Computed values

With PET-OMat-S (machine-learned potential), we obtain for CuK₄P₂ (space group R3̄m, no. 166) a lowest optical phonon at the zone centre (negative if imaginary) of 57.91 cm⁻¹.
Calculations on TlScS2 (space group P63/mmc) (-1% biaxial strain in the (0001) plane) with PBEsol yield a lowest optical phonon at the zone centre (negative if imaginary) of 35.22 cm⁻¹, a mean electronic relative permittivity of 9.585 and a long-wavelength refractive index (mean over directions) of 3.096.
With r²SCAN, we obtain for LiPtSi (space group F4̄3m, no. 216) a lowest optical phonon at the zone centre (negative if imaginary) of 252.4 cm⁻¹.
With PET-OMat-S (machine-learned potential), we obtain for ordered InP₀.₅As₀.₅ (space group P4̄m2, no. 115) a lowest optical phonon at the zone centre (negative if imaginary) of 59.58 cm⁻¹.
With PBEsol, we obtain for ordered CuIn₀.₅Ga₀.₅O₂ (space group C2/m, no. 12) (at 7.5 GPa) a lowest optical phonon at the zone centre (negative if imaginary) of 97.12 cm⁻¹.
With PBEsol, we obtain for HfO₆SrTi₂ (space group P4/mmm, no. 123) a lowest optical phonon at the zone centre (negative if imaginary) of -139.7 cm⁻¹.
Calculations on rutile GeO₂ with LDA yield a lowest optical phonon at the zone centre (negative if imaginary) of 104.3 cm⁻¹.
With PBEsol, we obtain for CoNbSn (space group F4̄3m, no. 216) (+1.5% biaxial strain in the (001) plane, other dimensions held) a lowest optical phonon at the zone centre (negative if imaginary) of 196.9 cm⁻¹.